DFT results

Crystal  Space group  System  Functional  Chemical isomer shift of tin relative to SnO₂ or CaSnO₃ [mm/s]  Quadrupolar splitting for Sn [mm/s]  Sn-site V_zz [×10²¹ V/m²]  η of the EFG at Sn
AuSnGeTe₃  No. 11  119Sn Mössbauer spectroscopy  r2SCAN+rVV10  3.16  0.49  -5.83  0.24